DFT results

We ran rev-vdW-DF2 on the reaction Rh(MeCp)(chd)* → Rh(MeCp)* + chd* on Rh(111) precovered with 1.3 (MeCp) per nm² (1.57 nm² cell, chd: 1,3-cyclohexadiene) (remark: this method missed its lab check on clean surfaces' barriers; the barrier may be too high, as the path starts above the reactants' lowest state; the saddle is mainly another motion than the bond's breaking) and found that its Ea from the adsorbed reactant is 1.35 eV and its transition-state energy referenced to the vapour-phase reactant is 0.35 eV.